First-principles data

According to DFT (PBEsol), As on the S site (AsS) in spinel cadmium thioaluminate (doped with 12.5% arsenic) has a lattice constant a of 10.34 Å, an average distance from the dopant site to its 4 nearest neighbors of 2.511 Å and a per-atom volume change ΔV/V0 of 2.438 %.
At the HSE06@PBE level, the (10-10) surface of Ge3Si in P63mc (3.5 Å film, hydrogen-capped) shows a calculated direct gap Eg,dir of 2.371 eV.
According to DFT (PBEsol), Sb on the Si site (SbSi) (next to 1 Si and 3 Sn) in Sn₃Si₈Ge in P31m, no. 157 (doped with 4.17% antimony) has a calculated HOMO-LUMO gap of 0.000 eV.
According to DFT (PBEsol), the PbCl2-type barium chloride (001) surface (14.0 Å thick film) has an ionization potential (IP) of 6.64 eV.